formula & case & functional & remark & result \\
\hline
2L WSe₂ (3R, AbA/BcB) & at -1% biaxial strain, sites lettered from the bottom, anions in capitals & optB86b-vdW & not checked against measurements & valence band maximum relative to the vacuum above -5.229 eV; conduction band minimum relative to the vacuum above -3.864 eV \\
Al adatom on a freestanding h-BN monolayer & - & r2SCAN+rVV10 & such values missed their lab check & transition level above valence band (+1/0) 1.93 eV; transition level relative to the vacuum level (+1/0) -4.11 eV; transition level above valence band (0/-1) 4.78 eV; transition level relative to the vacuum level (0/-1) -1.26 eV \\
[MoO₂Cl₂(OH)(H₂O)]- (solvent: water) & octahedral, singlet & B3LYP-D4/C-PCM with 12 explicit outer waters & - & mean bond length from Mo to Cl 2.579 Å; mean bond length from Mo to oxo 1.714 Å; mean bond length from Mo to hydroxide 1.857 Å; mean bond length from Mo to water 2.339 Å; number of hydrogen bonds donated to the outer waters 3; number of hydrogen bonds accepted from the outer waters 8 \\
monoclinic HfO₂ & Cᵢ, net spin 1 μB at charge -3 and 0 μB at charge -4, in a metastable form at charge -4 & HISS & one charge is never the lowest (negative U); the same atoms are lower as another defect; such values missed their lab check & vertical photoionization energy (electron release from charge -4) 3.07 eV \\